DFT results

Crystal; Symmetry; Theory; E_coh with spin-orbit coupling [eV atom⁻¹]
Os3H2C8O8S2; C2/c; r²SCAN+rVV10; 5.86